Relaxed structures from a DFT study of these cases:
- MoO2Cl2 adsorbed on a full inhibitor layer of butanethiol (bound by BuSH + NH2* → C4H9S* + NH3; 3.4 per nm²) on Si(100)-(2×1), with one NH2 and one H on each dimer, and every NH2 on the same side of the row
- the reaction [C4H9S]* + MoO2Cl2 → Cl* + [C4H9S]MoO2Cl at a full inhibitor layer of butanethiol (bound by BuSH + NH2* → C4H9S* + NH3; 3.4 per nm²) on Si(100)-(2×1), with one NH2 and one H on each dimer, and every NH2 on the same side of the row
- MoO2Cl2 adsorbed on a full inhibitor layer of butanethiol (bound by BuSH + NH2* → C4H9S* + NH3; 3.4 per nm²), less one molecule per cell, on Si(100)-(2×1), with one NH2 and one H on each dimer, and every NH2 on the same side of the row
- the reaction [C4H9S]* + MoO2Cl2 → Cl* + [C4H9S]MoO2Cl at a full inhibitor layer of butanethiol (bound by BuSH + NH2* → C4H9S* + NH3; 3.4 per nm²), less one molecule per cell, on Si(100)-(2×1), with one NH2 and one H on each dimer, and every NH2 on the same side of the row
- the reaction N-H* + MoO2Cl2 → N-MoO2Cl* + HCl at a full inhibitor layer of butanethiol (bound by BuSH + NH2* → C4H9S* + NH3; 3.4 per nm²), less one molecule per cell, on Si(100)-(2×1), with one NH2 and one H on each dimer, and every NH2 on the same side of the row
- the reaction N-H* + MoO2Cl2 → N-MoOCl2(OH)* at a full inhibitor layer of butanethiol (bound by BuSH + NH2* → C4H9S* + NH3; 3.4 per nm²), less one molecule per cell, on Si(100)-(2×1), with one NH2 and one H on each dimer, and every NH2 on the same side of the row

They can include metastable forms and reference structures, such as a clean host or a free molecule. Learned potentials proposed many of the starting structures, and made any amorphous part.

A slab (C16Cl2H56MoO2S4Si56), relaxed in r2SCAN+rVV10 with the first 32 atoms held:
137
Lattice="10.8715 0 0 0 10.8715 0 0 0 30" pbc="T T F"
H 0.806 0.806 6.005
H 6.239 0.804 6
H 1.912 1.912 6.005
H 7.35 1.914 6
H 3.524 3.524 6.005
H 8.957 3.522 6
H 4.63 4.63 6.005
H 10.068 4.632 6
H 0.804 6.239 6
H 6.242 6.242 6.005
H 7.348 7.348 6.005
H 1.914 7.35 6
H 3.522 8.957 6
H 8.959 8.959 6.005
H 4.632 10.068 6
H 10.066 10.066 6.005
Si 0 0 6.928
Si 5.436 0 6.928
Si 2.718 2.718 6.928
Si 8.154 2.718 6.928
Si 0 5.436 6.928
Si 5.436 5.436 6.928
Si 2.718 8.154 6.928
Si 8.154 8.154 6.928
Si 4.077 1.359 8.287
Si 9.513 1.359 8.287
Si 1.359 4.077 8.287
Si 6.795 4.077 8.287
Si 4.077 6.795 8.287
Si 9.513 6.795 8.287
Si 1.359 9.513 8.287
Si 6.795 9.513 8.287
Si 8.132 0.021 9.641
Si 5.458 2.697 9.646
Si 10.85 2.739 9.641
Si 8.176 5.415 9.645
Si 2.696 5.457 9.641
Si 0.021 8.133 9.646
Si 5.413 8.175 9.64
Si 2.739 10.851 9.645
Si 1.36 1.365 10.923
Si 4.078 4.083 10.924
Si 6.796 6.801 10.921
Si 9.513 9.519 10.925
Si 6.796 1.353 11.078
Si 9.513 4.071 11.076
Si 1.359 6.789 11.077
Si 4.077 9.508 11.076
Si 0 0.008 12.245
Si 2.718 2.725 12.244
Si 5.438 5.444 12.242
Si 8.152 8.161 12.244
Si 8.161 2.705 12.475
Si 0.006 5.422 12.473
Si 2.725 8.142 12.472
Si 5.442 10.858 12.474
Si 4.005 1.412 13.709
Si 1.438 4.016 13.745
Si 6.723 4.13 13.708
Si 4.16 6.737 13.742
Si 9.439 6.845 13.708
Si 6.874 9.452 13.748
Si 1.287 9.564 13.709
Si 9.594 1.301 13.75
Si 2.206 0.487 14.905
Si 4.923 3.207 14.906
Si 7.642 5.922 14.91
Si 10.358 8.639 14.904
Si 0.546 2.204 14.964
Si 3.262 4.924 14.95
Si 5.979 7.638 14.964
Si 8.697 10.356 14.959
H 2.528 0.157 16.321
H 5.246 2.881 16.323
H 7.967 5.587 16.324
H 10.674 8.308 16.321
H 8.428 2.195 16.532
H 0.286 4.915 16.533
H 2.965 7.647 16.477
H 5.71 10.362 16.511
H 1.361 6.933 16.726
H 4.094 9.665 16.738
H 6.815 1.494 16.765
H 9.546 4.216 16.776
S 3.118 5.308 17.047
S 0.417 2.571 17.068
C 2.378 6.979 17.117
S 5.829 8.019 17.066
C 5.108 9.699 17.141
S 8.558 10.72 17.063
C 7.832 1.523 17.159
C 10.565 4.247 17.166
H 4.951 1.404 18.101
H 7.721 4.084 18.127
H 10.397 6.81 18.12
H 2.193 9.557 18.061
H 3.412 0.638 18.402
H 6.167 3.349 18.442
H 8.869 6.028 18.429
H 0.67 8.77 18.388
C 7.843 1.991 18.606
C 10.578 4.723 18.611
C 2.385 7.471 18.556
C 5.102 10.18 18.583
C 4.45 0.677 18.75
C 1.711 8.829 18.722
C 7.209 3.368 18.778
C 9.906 6.083 18.776
H 3.426 7.529 18.894
H 6.135 10.206 18.949
H 8.879 2.01 18.959
H 0.745 4.768 18.958
H 7.315 1.261 19.229
H 10.072 3.985 19.241
H 1.886 6.735 19.195
H 4.573 9.451 19.204
C 4.482 1.163 20.192
C 7.266 3.85 20.221
O 3.929 4.704 20.177
C 9.936 6.583 20.214
C 1.754 9.325 20.161
H 1.326 10.325 20.247
H 4.057 2.164 20.279
H 6.943 4.892 20.296
H 9.504 7.583 20.294
H 2.781 9.366 20.532
H 5.506 1.197 20.573
H 8.282 3.795 20.62
H 0.087 6.625 20.597
H 3.914 0.496 20.844
H 1.197 8.659 20.823
H 6.627 3.242 20.865
H 9.369 5.92 20.872
Cl 5.575 7.358 21.069
Mo 4.139 5.682 21.521
O 2.631 6.321 21.884
Cl 4.836 4.42 23.248

A slab (C16Cl2H56MoO2S4Si56), relaxed in r2SCAN+rVV10 with the first 32 atoms held:
137
Lattice="10.8715 0 0 0 10.8715 0 0 0 30" pbc="T T F"
H 0.806 0.806 6.005
H 6.239 0.804 6
H 1.912 1.912 6.005
H 7.35 1.914 6
H 3.524 3.524 6.005
H 8.957 3.522 6
H 4.63 4.63 6.005
H 10.068 4.632 6
H 0.804 6.239 6
H 6.242 6.242 6.005
H 7.348 7.348 6.005
H 1.914 7.35 6
H 3.522 8.957 6
H 8.959 8.959 6.005
H 4.632 10.068 6
H 10.066 10.066 6.005
Si 0 0 6.928
Si 5.436 0 6.928
Si 2.718 2.718 6.928
Si 8.154 2.718 6.928
Si 0 5.436 6.928
Si 5.436 5.436 6.928
Si 2.718 8.154 6.928
Si 8.154 8.154 6.928
Si 4.077 1.359 8.287
Si 9.513 1.359 8.287
Si 1.359 4.077 8.287
Si 6.795 4.077 8.287
Si 4.077 6.795 8.287
Si 9.513 6.795 8.287
Si 1.359 9.513 8.287
Si 6.795 9.513 8.287
Si 8.132 0.021 9.642
Si 5.458 2.697 9.647
Si 10.85 2.738 9.642
Si 8.176 5.414 9.646
Si 2.696 5.457 9.642
Si 0.021 8.133 9.647
Si 5.414 8.175 9.641
Si 2.739 10.851 9.646
Si 1.359 1.364 10.926
Si 4.077 4.082 10.926
Si 6.796 6.8 10.923
Si 9.513 9.518 10.928
Si 6.796 1.353 11.08
Si 9.513 4.07 11.078
Si 1.359 6.788 11.078
Si 4.077 9.508 11.078
Si 0 0.007 12.25
Si 2.718 2.724 12.248
Si 5.438 5.443 12.246
Si 8.152 8.159 12.248
Si 8.16 2.705 12.478
Si 0.005 5.421 12.475
Si 2.725 8.141 12.475
Si 5.442 10.858 12.477
Si 4.005 1.41 13.714
Si 1.437 4.017 13.749
Si 6.722 4.128 13.714
Si 4.159 6.737 13.745
Si 9.438 6.843 13.712
Si 1.287 9.562 13.714
Si 9.593 1.301 13.754
Si 6.873 9.451 13.752
Si 2.204 0.486 14.91
Si 4.922 3.206 14.912
Si 7.641 5.921 14.916
Si 10.356 8.638 14.909
Si 0.545 2.204 14.97
Si 3.261 4.924 14.956
Si 5.978 7.638 14.97
Si 8.697 10.355 14.963
H 2.523 0.158 16.326
H 5.242 2.881 16.33
H 7.965 5.588 16.332
H 10.666 8.306 16.326
H 8.455 2.198 16.543
H 0.302 4.919 16.548
H 2.967 7.651 16.473
H 5.725 10.366 16.517
H 6.832 1.51 16.748
H 1.362 6.937 16.713
H 4.103 9.678 16.723
H 9.558 4.226 16.776
S 0.419 2.572 17.074
S 3.118 5.314 17.052
C 2.377 6.985 17.112
S 5.826 8.023 17.071
C 5.111 9.706 17.139
S 8.557 10.72 17.067
C 7.844 1.53 17.159
C 10.574 4.251 17.174
H 4.989 1.415 18.106
H 7.762 4.089 18.147
H 2.225 9.572 18.056
H 10.436 6.816 18.155
H 0.681 8.808 18.338
H 3.428 0.675 18.359
H 6.189 3.38 18.417
H 8.891 6.052 18.428
C 2.373 7.482 18.549
C 7.837 1.99 18.607
C 10.58 4.719 18.621
C 5.09 10.187 18.581
C 4.456 0.694 18.736
C 1.714 8.85 18.701
C 7.223 3.376 18.778
C 9.924 6.086 18.792
H 3.411 7.531 18.897
H 8.868 1.991 18.978
H 0.744 4.749 18.978
H 6.117 10.198 18.963
H 7.288 1.266 19.218
H 10.06 3.983 19.243
H 1.859 6.755 19.186
H 4.542 9.466 19.195
C 1.725 9.341 20.142
C 4.455 1.172 20.182
C 7.256 3.841 20.227
O 3.915 4.749 20.196
C 9.939 6.563 20.238
H 1.318 10.351 20.218
H 4.048 2.181 20.261
H 6.947 4.885 20.309
H 9.521 7.567 20.327
H 2.74 9.356 20.546
H 5.467 1.182 20.594
H 8.261 3.765 20.647
H 0.083 6.582 20.639
H 3.853 0.514 20.811
H 6.594 3.234 20.85
H 1.132 8.687 20.784
H 9.35 5.898 20.874
Cl 5.638 7.38 21.009
Mo 4.173 5.747 21.517
O 2.689 6.431 21.897
Cl 4.877 4.506 23.257

A slab (C16Cl2H56MoO2S4Si56), relaxed in r2SCAN+rVV10 with the first 32 atoms held:
137
Lattice="10.8715 0 0 0 10.8715 0 0 0 30" pbc="T T F"
H 0.806 0.806 6.005
H 6.239 0.804 6
H 1.912 1.912 6.005
H 7.35 1.914 6
H 3.524 3.524 6.005
H 8.957 3.522 6
H 4.63 4.63 6.005
H 10.068 4.632 6
H 0.804 6.239 6
H 6.242 6.242 6.005
H 7.348 7.348 6.005
H 1.914 7.35 6
H 3.522 8.957 6
H 8.959 8.959 6.005
H 4.632 10.068 6
H 10.066 10.066 6.005
Si 0 0 6.928
Si 5.436 0 6.928
Si 2.718 2.718 6.928
Si 8.154 2.718 6.928
Si 0 5.436 6.928
Si 5.436 5.436 6.928
Si 2.718 8.154 6.928
Si 8.154 8.154 6.928
Si 4.077 1.359 8.287
Si 9.513 1.359 8.287
Si 1.359 4.077 8.287
Si 6.795 4.077 8.287
Si 4.077 6.795 8.287
Si 9.513 6.795 8.287
Si 1.359 9.513 8.287
Si 6.795 9.513 8.287
Si 8.13 0.022 9.641
Si 5.46 2.694 9.645
Si 10.849 2.739 9.641
Si 8.174 5.415 9.645
Si 2.696 5.457 9.64
Si 0.02 8.135 9.645
Si 5.415 8.176 9.643
Si 2.741 10.851 9.645
Si 1.356 1.36 10.922
Si 4.08 4.081 10.92
Si 6.799 6.803 10.925
Si 9.51 9.52 10.924
Si 6.795 1.352 11.081
Si 9.507 4.068 11.078
Si 1.361 6.793 11.073
Si 4.083 9.515 11.079
Si 10.867 0.007 12.246
Si 2.721 2.717 12.236
Si 5.44 5.441 12.239
Si 8.157 8.162 12.25
Si 8.159 2.699 12.482
Si 10.87 5.43 12.463
Si 2.724 8.151 12.467
Si 5.449 10.86 12.489
Si 4.005 1.418 13.719
Si 1.419 4.006 13.717
Si 6.724 4.131 13.713
Si 4.162 6.747 13.728
Si 9.448 6.853 13.714
Si 1.284 9.567 13.706
Si 9.589 1.288 13.758
Si 6.881 9.444 13.762
Si 2.198 0.491 14.905
Si 4.908 3.233 14.906
Si 3.228 4.938 14.893
Si 7.654 5.919 14.912
Si 10.391 8.62 14.94
Si 0.536 2.209 14.968
Si 5.98 7.624 14.971
Si 8.711 10.335 14.981
H 2.503 0.143 16.319
H 5.201 2.931 16.329
H 7.996 5.593 16.323
H 10.775 8.256 16.338
H 8.221 2.187 16.387
H 5.464 10.271 16.367
H 0.001 4.898 16.563
H 6.668 1.388 16.682
H 3.931 9.478 16.792
H 9.38 4.016 16.94
Cl 2.789 5.432 16.867
C 7.681 1.519 17.067
S 0.436 2.573 17.072
S 5.797 7.986 17.066
C 4.969 9.62 17.098
S 8.513 10.759 17.065
C 10.418 4.167 17.239
H 4.814 1.408 17.927
H 7.292 4.121 17.913
H 3.31 0.599 18.26
H 5.848 3.238 18.338
H 10.09 6.717 18.309
C 7.664 2.075 18.482
C 5.046 10.212 18.494
H 1.275 10.395 18.484
C 4.344 0.689 18.606
C 6.894 3.384 18.62
H 8.657 5.754 18.608
C 10.504 4.637 18.683
S 2.022 8.179 18.712
H 8.698 2.221 18.811
H 6.097 10.305 18.786
H 0.68 4.804 18.949
C 9.692 5.906 18.931
H 7.234 1.33 19.157
H 4.593 9.514 19.199
H 10.144 3.842 19.345
H 10.165 9.142 19.323
C 1.345 9.762 19.374
H 10.242 0.745 19.59
C 4.358 1.229 20.029
C 6.96 3.933 20.038
C 10.86 9.608 20.029
H 2.076 10.21 20.047
H 3.905 2.221 20.087
H 6.499 4.92 20.107
O 2.669 5.428 20.259
H 5.378 1.298 20.413
H 7.994 4.021 20.372
C 9.71 6.316 20.397
H 8.233 10.345 20.442
C 10.309 0.091 20.465
Mo 2.895 7.078 20.534
H 9.087 7.195 20.572
H 3.81 0.569 20.707
H 6.443 3.274 20.738
H 10.721 6.549 20.733
Cl 5.093 7.499 20.915
H 0.068 8.946 20.894
H 9.338 5.513 21.035
C 8.943 10.822 21.124
H 0.139 0.566 21.159
H 8.535 0.922 21.41
O 1.994 7.57 21.872
H 9.004 10.205 22.023

A molecule (C4ClH9MoO2S), relaxed in r2SCAN+rVV10:
18
C4ClH9MoO2S
C 0.298 2.137 0.574
C -0.794 1.317 1.253
C -0.703 -0.183 0.964
C -0.958 -0.503 -0.498
S -0.823 -2.31 -0.842
H 0.193 2.144 -0.512
H 0.269 3.175 0.907
H 1.287 1.735 0.807
H -1.781 1.689 0.96
H -0.727 1.453 2.335
H 0.29 -0.546 1.241
H -1.427 -0.727 1.576
H -0.28 0.037 -1.16
H -1.976 -0.243 -0.798
Mo 1.378 -2.338 -1.475
O 1.92 -3.923 -1.318
O 2.218 -1.329 -0.412
Cl 1.616 -1.582 -3.602

A slab (C12Cl2H49MoNO2S3Si56), relaxed in r2SCAN+rVV10 with the first 32 atoms held:
126
Lattice="10.8715 0 0 0 10.8715 0 0 0 30" pbc="T T F"
H 0.806 0.806 6.005
H 6.239 0.804 6
H 1.912 1.912 6.005
H 7.35 1.914 6
H 3.524 3.524 6.005
H 8.957 3.522 6
H 4.63 4.63 6.005
H 10.068 4.632 6
H 0.804 6.239 6
H 6.242 6.242 6.005
H 7.348 7.348 6.005
H 1.914 7.35 6
H 3.522 8.957 6
H 8.959 8.959 6.005
H 4.632 10.068 6
H 10.066 10.066 6.005
Si 0 0 6.928
Si 5.436 0 6.928
Si 2.718 2.718 6.928
Si 8.154 2.718 6.928
Si 0 5.436 6.928
Si 5.436 5.436 6.928
Si 2.718 8.154 6.928
Si 8.154 8.154 6.928
Si 4.077 1.359 8.287
Si 9.513 1.359 8.287
Si 1.359 4.077 8.287
Si 6.795 4.077 8.287
Si 4.077 6.795 8.287
Si 9.513 6.795 8.287
Si 1.359 9.513 8.287
Si 6.795 9.513 8.287
Si 8.127 0.022 9.64
Si 5.455 2.696 9.65
Si 10.849 2.743 9.639
Si 8.172 5.422 9.646
Si 2.699 5.453 9.644
Si 0.024 8.127 9.646
Si 5.413 8.178 9.644
Si 2.746 10.847 9.643
Si 1.366 1.365 10.91
Si 4.078 4.08 10.936
Si 6.792 6.807 10.931
Si 9.505 9.51 10.913
Si 6.788 1.348 11.082
Si 9.512 4.081 11.071
Si 1.369 6.789 11.08
Si 4.081 9.511 11.086
Si 0.009 10.865 12.207
Si 2.722 2.707 12.252
Si 5.438 5.446 12.253
Si 8.148 8.171 12.255
Si 8.153 2.717 12.456
Si 0.005 5.431 12.473
Si 2.731 8.143 12.482
Si 5.439 10.86 12.499
Si 9.599 1.295 13.682
Si 4.001 1.411 13.746
Si 1.438 4.013 13.738
Si 6.724 4.129 13.713
Si 9.445 6.862 13.71
Si 1.286 9.577 13.693
Si 4.17 6.743 13.764
Si 6.872 9.453 13.783
Si 2.208 0.463 14.948
Si 0.534 2.186 14.909
Si 4.924 3.219 14.931
Si 3.247 4.928 14.948
Si 7.68 5.9 14.921
Si 10.363 8.664 14.908
Si 8.71 10.392 14.949
Si 6.003 7.618 15.001
H 2.51 0.001 16.328
H 5.27 2.912 16.341
H 8.082 5.534 16.313
H 10.679 8.353 16.328
H 7.952 2.233 16.37
H 2.595 7.622 16.451
N 0.019 2.611 16.586
H 10.278 3.425 16.611
H 5.481 10.24 16.693
H 6.586 1.262 16.927
H 1.098 6.761 16.888
S 8.643 0.004 17.048
H 10.34 1.827 16.962
S 3.008 5.323 17.044
C 7.622 1.528 17.144
S 5.899 7.894 17.11
O 2.672 2.385 17.159
C 2.14 6.924 17.164
H 3.999 9.393 17.176
C 5.065 9.501 17.386
H 7.218 4.133 17.916
H 1.789 9.498 18.141
Mo 1.537 2.961 18.297
C 7.744 2.138 18.534
H 5.858 3.193 18.497
H 4.876 1.137 18.594
Cl 10.78 4.705 18.604
C 2.249 7.434 18.593
H 0.394 8.525 18.559
C 6.915 3.412 18.685
H 8.795 2.36 18.754
H 3.304 7.601 18.836
C 1.442 8.709 18.82
C 5.298 9.903 18.834
H 3.485 0.181 19.048
O 0.872 1.589 19.008
H 6.374 10.023 19.001
C 4.558 0.304 19.233
H 7.425 1.4 19.277
H 1.891 6.656 19.275
H 4.977 9.084 19.488
Cl 2.823 3.759 20.025
C 7.068 4.039 20.063
H 6.483 4.956 20.14
H 8.113 4.283 20.266
C 1.53 9.189 20.262
H 1.003 10.134 20.397
H 2.571 9.34 20.561
C 4.796 0.645 20.699
H 6.722 3.356 20.843
H 5.861 0.781 20.904
H 1.096 8.452 20.941
H 4.277 1.559 20.985
H 4.441 10.711 21.346

A slab (C12Cl2H49MoNO2S3Si56), relaxed in r2SCAN+rVV10 with the first 32 atoms held:
126
Lattice="10.8715 0 0 0 10.8715 0 0 0 30" pbc="T T F"
H 0.806 0.806 6.005
H 6.239 0.804 6
H 1.912 1.912 6.005
H 7.35 1.914 6
H 3.524 3.524 6.005
H 8.957 3.522 6
H 4.63 4.63 6.005
H 10.068 4.632 6
H 0.804 6.239 6
H 6.242 6.242 6.005
H 7.348 7.348 6.005
H 1.914 7.35 6
H 3.522 8.957 6
H 8.959 8.959 6.005
H 4.632 10.068 6
H 10.066 10.066 6.005
Si 0 0 6.928
Si 5.436 0 6.928
Si 2.718 2.718 6.928
Si 8.154 2.718 6.928
Si 0 5.436 6.928
Si 5.436 5.436 6.928
Si 2.718 8.154 6.928
Si 8.154 8.154 6.928
Si 4.077 1.359 8.287
Si 9.513 1.359 8.287
Si 1.359 4.077 8.287
Si 6.795 4.077 8.287
Si 4.077 6.795 8.287
Si 9.513 6.795 8.287
Si 1.359 9.513 8.287
Si 6.795 9.513 8.287
Si 8.128 0.021 9.641
Si 5.456 2.695 9.647
Si 10.851 2.742 9.639
Si 8.171 5.422 9.645
Si 2.698 5.454 9.644
Si 0.023 8.129 9.644
Si 5.411 8.18 9.643
Si 2.746 10.847 9.644
Si 1.365 1.362 10.912
Si 4.079 4.079 10.931
Si 6.793 6.81 10.928
Si 9.507 9.511 10.915
Si 6.784 1.346 11.081
Si 9.511 4.079 11.068
Si 1.369 6.795 11.079
Si 4.08 9.511 11.089
Si 2.728 2.703 12.247
Si 5.437 5.447 12.246
Si 0.007 10.866 12.215
Si 8.149 8.171 12.255
Si 8.153 2.71 12.449
Si 0.003 5.437 12.464
Si 2.725 8.151 12.489
Si 5.435 10.859 12.504
Si 9.592 1.293 13.684
Si 1.421 3.999 13.715
Si 6.728 4.131 13.699
Si 9.448 6.864 13.71
Si 1.286 9.589 13.712
Si 3.992 1.407 13.756
Si 4.169 6.743 13.762
Si 6.872 9.449 13.78
Si 0.499 2.211 14.928
Si 4.939 3.214 14.923
Si 3.242 4.903 14.905
Si 7.686 5.893 14.916
Si 10.364 8.662 14.917
Si 2.184 0.493 14.968
Si 6.008 7.609 14.997
Si 8.705 10.388 14.954
H 7.96 2.214 16.335
H 5.31 2.939 16.33
H 8.086 5.522 16.307
H 10.686 8.341 16.335
H 2.49 0.047 16.354
H 2.55 7.592 16.47
N 0.053 2.725 16.561
H 10.323 3.544 16.587
H 5.451 10.222 16.612
H 6.591 1.272 16.937
S 3.033 5.325 17.034
H 1.092 6.723 17.013
S 8.632 10.865 17.046
C 7.633 1.532 17.13
H 10.428 1.979 17.053
O 2.803 2.485 17.075
S 5.888 7.898 17.105
H 3.979 9.383 17.131
C 2.147 6.903 17.22
C 5.045 9.506 17.335
H 7.125 4.118 17.852
Mo 1.853 3.244 18.281
H 1.654 9.433 18.303
H 4.754 1.166 18.386
C 7.787 2.174 18.501
H 5.857 3.142 18.568
C 2.351 7.41 18.639
H 8.836 2.443 18.672
C 6.913 3.416 18.666
Cl 0.102 4.841 18.684
H 3.402 7.679 18.779
H 0.401 8.3 18.775
C 5.272 9.978 18.763
H 3.413 0.179 18.911
H 6.343 10.146 18.918
C 1.44 8.588 18.969
C 4.479 0.368 19.085
H 7.534 1.44 19.274
Cl 0.752 1.486 19.3
H 2.141 6.598 19.341
O 2.914 3.616 19.533
H 4.983 9.181 19.459
C 7.141 4.103 20.005
H 8.184 4.408 20.113
H 6.515 4.992 20.098
C 1.591 9.012 20.423
C 4.689 0.833 20.519
H 2.616 9.323 20.638
H 5.744 1.041 20.715
H 4.123 1.741 20.727
H 0.933 9.846 20.667
H 6.897 3.435 20.834
H 1.348 8.182 21.09
H 4.37 0.065 21.228

A slab (C12Cl2H49MoNO2S3Si56), relaxed in r2SCAN+rVV10 with the first 32 atoms held:
126
Lattice="10.8715 0 0 0 10.8715 0 0 0 30" pbc="T T F"
H 0.806 0.806 6.005
H 6.239 0.804 6
H 1.912 1.912 6.005
H 7.35 1.914 6
H 3.524 3.524 6.005
H 8.957 3.522 6
H 4.63 4.63 6.005
H 10.068 4.632 6
H 0.804 6.239 6
H 6.242 6.242 6.005
H 7.348 7.348 6.005
H 1.914 7.35 6
H 3.522 8.957 6
H 8.959 8.959 6.005
H 4.632 10.068 6
H 10.066 10.066 6.005
Si 0 0 6.928
Si 5.436 0 6.928
Si 2.718 2.718 6.928
Si 8.154 2.718 6.928
Si 0 5.436 6.928
Si 5.436 5.436 6.928
Si 2.718 8.154 6.928
Si 8.154 8.154 6.928
Si 4.077 1.359 8.287
Si 9.513 1.359 8.287
Si 1.359 4.077 8.287
Si 6.795 4.077 8.287
Si 4.077 6.795 8.287
Si 9.513 6.795 8.287
Si 1.359 9.513 8.287
Si 6.795 9.513 8.287
Si 8.128 0.021 9.64
Si 5.462 2.693 9.643
Si 10.847 2.743 9.638
Si 8.165 5.426 9.65
Si 2.699 5.455 9.641
Si 0.021 8.134 9.645
Si 5.414 8.176 9.646
Si 2.748 10.841 9.643
Si 1.364 1.358 10.901
Si 4.09 4.083 10.918
Si 6.787 6.809 10.946
Si 9.501 9.513 10.92
Si 6.787 1.345 11.082
Si 9.505 4.08 11.068
Si 1.368 6.796 11.073
Si 4.084 9.504 11.093
Si 0.003 0.003 12.214
Si 2.744 2.696 12.214
Si 5.425 5.444 12.265
Si 8.149 8.173 12.271
Si 8.144 2.717 12.458
Si -0.001 5.44 12.454
Si 2.729 8.137 12.49
Si 5.446 10.853 12.506
Si 9.583 1.299 13.694
Si 3.999 1.407 13.734
Si 1.447 4.004 13.658
Si 6.716 4.128 13.721
Si 9.447 6.857 13.72
Si 1.282 9.581 13.692
Si 4.151 6.727 13.79
Si 6.875 9.45 13.807
Si 2.2 0.475 14.934
Si 0.531 2.212 14.883
Si 4.916 3.206 14.933
Si 7.681 5.891 14.932
Si 10.372 8.658 14.916
Si 3.21 4.889 14.953
Si 5.996 7.603 15.011
Si 8.724 10.389 14.976
H 2.515 0.014 16.311
H 5.258 2.882 16.339
H 8.081 5.522 16.322
H 10.701 8.352 16.332
H 8.002 2.24 16.393
N 0.139 2.86 16.457
H 10.127 3.36 16.525
H 2.491 7.494 16.469
H 5.384 10.192 16.644
H 6.628 1.258 16.916
H 0.98 6.668 16.932
S 8.68 0.014 17.075
S 2.862 5.2 17.071
S 5.859 7.87 17.118
H 3.924 9.321 17.148
C 7.656 1.535 17.158
O 2.565 2.329 17.217
C 2.026 6.818 17.195
C 4.987 9.461 17.358
H 7.169 4.121 17.923
Mo 1.254 2.99 18.058
H 1.735 9.397 18.104
H 10.712 0.983 18.383
H 4.79 1.132 18.428
C 7.743 2.145 18.549
H 5.829 3.149 18.507
Cl 10.525 4.803 18.478
C 2.163 7.342 18.616
H 0.332 8.472 18.609
C 6.881 3.396 18.693
H 8.783 2.4 18.776
H 3.224 7.488 18.845
C 1.393 8.643 18.825
C 5.204 9.92 18.791
H 3.393 0.213 18.932
O 0.433 1.539 18.921
H 6.279 10.046 18.964
C 4.466 0.342 19.115
H 7.436 1.397 19.288
H 1.789 6.586 19.313
H 4.875 9.13 19.476
Cl 2.26 3.656 20.049
C 7.021 4.032 20.069
H 6.403 4.928 20.147
C 1.548 9.173 20.244
H 8.058 4.314 20.261
H 1.056 10.139 20.367
H 2.602 9.303 20.498
C 4.693 0.776 20.556
H 5.758 0.891 20.769
H 4.201 1.725 20.765
H 6.706 3.34 20.853
H 1.119 8.474 20.966
H 4.3 0.032 21.253

A slab (C12H49NS3Si56), relaxed in r2SCAN+rVV10 with the first 32 atoms held:
121
Lattice="10.8715 0 0 0 10.8715 0 0 0 27.5" pbc="T T F"
H 0.806 0.806 6.005
H 6.239 0.804 6
H 1.912 1.912 6.005
H 7.35 1.914 6
H 3.524 3.524 6.005
H 8.957 3.522 6
H 4.63 4.63 6.005
H 10.068 4.632 6
H 0.804 6.239 6
H 6.242 6.242 6.005
H 7.348 7.348 6.005
H 1.914 7.35 6
H 3.522 8.957 6
H 8.959 8.959 6.005
H 4.632 10.068 6
H 10.066 10.066 6.005
Si 0 0 6.928
Si 5.436 0 6.928
Si 2.718 2.718 6.928
Si 8.154 2.718 6.928
Si 0 5.436 6.928
Si 5.436 5.436 6.928
Si 2.718 8.154 6.928
Si 8.154 8.154 6.928
Si 4.077 1.359 8.287
Si 9.513 1.359 8.287
Si 1.359 4.077 8.287
Si 6.795 4.077 8.287
Si 4.077 6.795 8.287
Si 9.513 6.795 8.287
Si 1.359 9.513 8.287
Si 6.795 9.513 8.287
Si 8.131 0.023 9.646
Si 5.457 2.695 9.646
Si 10.849 2.743 9.639
Si 8.174 5.416 9.644
Si 2.694 5.457 9.645
Si 0.021 8.132 9.646
Si 5.415 8.176 9.639
Si 2.744 10.845 9.642
Si 1.359 1.359 10.908
Si 4.072 4.072 10.924
Si 6.791 6.799 10.922
Si 9.511 9.514 10.926
Si 6.796 1.36 11.085
Si 9.513 4.078 11.076
Si 1.358 6.793 11.084
Si 4.085 9.508 11.079
Si 0.006 0.007 12.231
Si 2.715 2.704 12.238
Si 5.428 5.439 12.237
Si 8.151 8.153 12.247
Si 8.162 2.721 12.478
Si 10.869 5.43 12.482
Si 2.731 8.145 12.476
Si 5.445 10.863 12.483
Si 9.593 1.294 13.727
Si 4.004 1.411 13.723
Si 1.417 3.986 13.724
Si 6.734 4.166 13.713
Si 4.15 6.719 13.743
Si 9.438 6.863 13.733
Si 6.865 9.434 13.748
Si 1.317 9.597 13.699
Si 2.205 0.512 14.942
Si 4.943 3.218 14.895
Si 3.231 4.883 14.931
Si 10.4 8.669 14.893
Si 8.701 10.345 14.937
Si 0.485 2.223 14.986
Si 7.647 5.945 14.967
Si 5.923 7.655 14.982
H 2.57 0.115 16.338
H 5.277 2.917 16.314
H 8.042 5.524 16.345
H 0.735 5.916 16.341
H 10.75 8.374 16.308
H 6.23 0.395 16.427
N 10.829 2.717 16.56
H 7.2 1.796 16.93
S 5.218 8.328 16.906
S 2.842 4.973 17.044
H 10.293 2.031 17.08
H 0.676 3.127 17.147
H 1.796 7.14 17.07
S 8.457 10.606 17.055
C 6.943 0.762 17.172
C 1.418 6.12 17.172
H 5.685 6.15 17.838
H 9.719 6.781 17.824
H 4.36 1.07 17.87
H 7.086 7.243 17.97
C 6.005 7.163 18.093
C 0.702 5.924 18.5
C 6.346 0.632 18.562
H 5.157 2.437 18.622
H 0.337 4.893 18.564
C 5.01 1.355 18.705
C 10.4 6.884 18.676
H 10.764 7.916 18.65
H 6.197 10.439 18.764
H 3.567 8.102 19.158
H 7.057 1 19.311
H 1.411 6.056 19.324
H 3.769 6.4 19.509
C 5.603 7.506 19.52
C 4.109 7.399 19.799
H 5.958 8.511 19.772
C 4.322 1.019 20.021
H 9.212 5.629 19.985
C 9.641 6.634 19.971
H 3.371 1.545 20.119
H 8.826 7.35 20.096
H 4.121 10.818 20.085
H 6.143 6.816 20.18
H 10.3 6.727 20.837
H 4.946 1.291 20.876
C 3.773 7.666 21.259
H 2.698 7.6 21.442
H 4.099 8.664 21.562
H 4.267 6.945 21.915
